Computed values

Q: What does Boltzmann equation in r2SCAN give for GeSi2O6 (C2/c)?
A: The relative coherence contribution to the lattice thermal conductivity at room temperature (BTE, r2SCAN) is 11.64 %, the lattice thermal conductivity anisotropy ratio κ_max/κ_min at room temperature (BTE, r2SCAN) is 1.62, the 300 K lattice thermal conductivity (LTC) in the lowest-κ direction from r2SCAN Boltzmann transport calculations is 2.93 W m⁻¹ K⁻¹, the average phonon linewidth-to-frequency ratio at room temperature from the Boltzmann transport equation with r2SCAN is 2.67 % and the r2SCAN direction-averaged lattice thermal conductivity κL at room temperature is 4.01 W m⁻¹ K⁻¹.

Q: What does r2SCAN+rVV10 give for NbSbAs2O8 (Pc) (without spin polarization)?
A: The heat of formation is -1.82 eV atom⁻¹.

Task: estimate the r2SCAN result for the (011) face of intermetallic NaBa4Cd3 (Pmmm).
Answer: surface energy 0.43 J/m²

Q: What does r2SCAN give for the cadmium zinc oxide CdZn2O3 (Cc)?
A: The average volume per atom is 13.1 A^3/atom.

Task: estimate the HSE06 result for NaSbI4 (P2/c).
Answer: computed VBM–CBM gap 2.70 eV

Q: What does r2SCAN give for the (001) face of NaNbO(P2O7) (P21/c)?
A: The IP is 7.48 eV.

Task: estimate the r2SCANh result for the potassium molybdenum oxide K2Mo3O10 (C2/c).
Answer: magnetic moment per atom 0.00 μ_B/atom

Task: estimate the r2SCAN, for the best-conducting or the mean polarisation result for Zr2Ni (I4/mmm) (remark: above a zero of ε1 at 1.24 eV that is too damped to count).
Answer: energy of the first plasmon for the polarisation of highest conductivity or averaged over polarisations 16.89 eV